Simulation summary

low-density a-InGaZnO₄ (ρ = 5.53 g/cm³), O atom (bonded to 1 Ga and 2 Zn; 2.64 Å from the defect) at an O vacancy (charge +2; the missing O was bonded to 1 In, 1 Ga and 2 Zn; nearest metals Ga at 2.4 Å, In at 2.5 Å, Zn at 2.5 Å, Zn at 2.8 Å and Ga at 3.2 Å) / HSE06 on r²SCAN geometries (remark: such values missed their lab check; a learned potential made the glass) / quadrupole coupling C_Q of ¹⁷O: 5.41 MHz
amorphous InGaZnO_x (In/Ga/Zn molar ratio 2/2/1), O atom (bonded to 2 In and 1 Ga at 1.87 to 2.16 Å), defect-free, quenched sample 5 / HSE06 on r²SCAN geometries (remark: such values missed their lab check; a learned potential made the glass) / quadrupole coupling C_Q of ¹⁷O: 5.02 MHz
amorphous InGaZnO_x (In/Ga/Zn molar ratio 1/3/2), O atom (bonded to 2 Ga; to 1 In and 2 Ga without the defect; 2.54 Å from the defect) at interstitial H (charge -1; as a hydroxyl; nearest metals Ga at 2.4 Å, Ga at 2.4 Å, In at 2.6 Å, In at 2.6 Å and Ga at 3.0 Å) / HSE06 on r²SCAN geometries (remark: such values missed their lab check; a learned potential made the glass; it may ionize in a larger cell; metals trap two of the electrons, and in HSE06 such forms are almost never as stable as charge +1) / quadrupole coupling C_Q of ¹⁷O: -4.71 MHz
amorphous ternary oxide containing indium and gallium in a mole ratio of 3 to 1, O atom (bonded to 2 In and 1 Ga; 1.97 Å from the defect) at an O vacancy holding one H (charge -1; as H on metal; the missing O was bonded to 1 In and 2 Ga; nearest metals Ga at 1.8 Å, In at 2.0 Å, Ga at 2.7 Å, Ga at 3.0 Å and Ga at 3.5 Å) / r2SCAN (remark: such values missed their lab check; a learned potential made the glass; it may ionize in a larger cell; metals trap two of the electrons, and in HSE06 such forms are almost never as stable as charge +1) / quadrupole coupling C_Q of ¹⁷O: 5.47 MHz / field-gradient asymmetry η: 0.49
amorphous InGaZnO_x (In/Ga/Zn molar ratio 2/1/2), O atom (of a hydroxyl; neighbours Ga at 1.90 Å (which has 4 O), Zn at 2.06 Å (4 O), Zn at 2.24 Å (5 O); H at 1.008 Å; 1.01 Å from the defect) at interstitial H (charge -1; as a hydroxyl; nearest metals Zn at 2.3 Å, Ga at 2.5 Å, Ga at 2.5 Å, Zn at 2.6 Å and Zn at 2.8 Å) / LAK on r²SCAN geometries (remark: such values missed their lab check; a learned potential made the glass; metals trap two of the electrons, and in HSE06 such forms are almost never as stable as charge +1; the sign means little, as η is near 1) / quadrupole coupling C_Q of ¹⁷O: -3.99 MHz / field-gradient asymmetry η: 1
amorphous In₂O₃, O atom (bonded to 4 In at 2.16 to 2.30 Å), defect-free, quenched sample 2 / r2SCAN (remark: such values missed their lab check; a learned potential made the glass) / quadrupole coupling C_Q of ¹⁷O: -2.16 MHz / field-gradient asymmetry η: 0.54
amorphous InGaZnO_x (In/Ga/Zn molar ratio 2/1/1), O atom (bonded to 1 In and 3 Zn; 2.99 Å from the defect) at an O vacancy holding one H (charge -1; as H on metal; the missing O was bonded to 1 In, 1 Ga and 1 Zn; nearest metals Zn at 1.9 Å, In at 2.2 Å, Ga at 2.4 Å, Ga at 3.0 Å and Ga at 3.4 Å) / LAK on r²SCAN geometries (remark: such values missed their lab check; a learned potential made the glass; metals trap two of the electrons, and in HSE06 such forms are almost never as stable as charge +1; includes a lasting rearrangement of the glass) / quadrupole coupling C_Q of ¹⁷O: -2.36 MHz
amorphous Ga-Zn oxide (Ga:Zn = 2:1), O atom (bonded to 3 Ga at 1.85 to 1.97 Å), defect-free, quenched sample 2 / HSE06 on r²SCAN geometries (remark: such values missed their lab check; a learned potential made the glass) / quadrupole coupling C_Q of ¹⁷O: 5.32 MHz
amorphous In-Ga oxide (In:Ga = 1:1), O atom (bonded to 4 In and 1 Ga; 2.96 Å from the defect) at interstitial H (charge -1; as H on metal; nearest metals Ga at 1.6 Å, In at 1.8 Å, Ga at 3.3 Å, In at 3.3 Å and In at 3.5 Å) / LAK on r²SCAN geometries (remark: such values missed their lab check; a learned potential made the glass; usually not the lowest form at this charge; includes a lasting rearrangement of the glass; the sign means little, as η is near 1) / quadrupole coupling C_Q of ¹⁷O: 1.80 MHz
amorphous InGaZnO_x (In/Ga/Zn molar ratio 4/2/3), O atom (bonded to 1 Ga and 2 Zn; 3.28 Å from the defect) at an O vacancy holding one H (charge +1; as H on metal; the missing O was bonded to 2 In and 1 Zn; nearest metals In at 2.0 Å, Zn at 2.1 Å, In at 2.1 Å, Ga at 3.5 Å and In at 3.5 Å) / r2SCAN (remark: such values missed their lab check; a learned potential made the glass) / quadrupole coupling C_Q of ¹⁷O: 4.48 MHz / field-gradient asymmetry η: 0.29
amorphous In-Ga-Zn oxide (In:Ga:Zn = 2:1:3), O atom (bonded to 1 Ga and 3 Zn at 1.88 to 2.06 Å), defect-free, quenched sample 1 / LAK on r²SCAN geometries (remark: such values missed their lab check; a learned potential made the glass) / quadrupole coupling C_Q of ¹⁷O: -1.36 MHz
amorphous InGaZnO_x (In/Ga/Zn molar ratio 1/1/4), O atom (bonded to 1 Ga and 3 Zn; 3.17 Å from the defect) at an O vacancy (charge 0; the missing O was bonded to 1 Ga and 2 Zn; nearest metals Ga at 1.5 Å, Zn at 1.7 Å, Zn at 1.7 Å, Zn at 3.4 Å and Zn at 3.4 Å) / r2SCAN (remark: such values missed their lab check; a learned potential made the glass) / quadrupole coupling C_Q of ¹⁷O: 2.21 MHz / field-gradient asymmetry η: 0.82